First-principles data

We ran MS-PBEl on Ir3Al5 (P2/m) and found that its volume is 15.7 Å³ per atom.
We ran r2SCAN on CdAl2GeN4 (I-42m) and found that its volume is 11.7 Å³ per atom.
We ran HSE06+D3(BJ) on ordered TlGaS1.5Te0.5 (P3m1) and found that its heat of formation is -0.38 eV atom⁻¹.
When NbMo2Si6 (C222) (-1% biaxial strain in the (001) plane) is calculated with rMS-RPBEl, the calculated E_g is 0.00 eV.
We ran HSE06 on LaAgW2O8 (I-4) and found that its calculated E_g is 4.87 eV.
When BeCd3S2Se2 (R3m) (+0.5% equibiaxial strain in (10-10)) is calculated with PBEsol (remark: without LO-TO splitting), the ω_max(Γ) is 583 1/cm.
When Ti2Ru3Ni (R-3m) is calculated with PBEsol (remark: without LO-TO splitting), the ω_max(Γ) is 364 1/cm.
When TaNi (Cmcm) is calculated with PET-OMat-S (machine-learned potential) (remark: without LO-TO splitting), the ω_max(Γ) is 271 1/cm.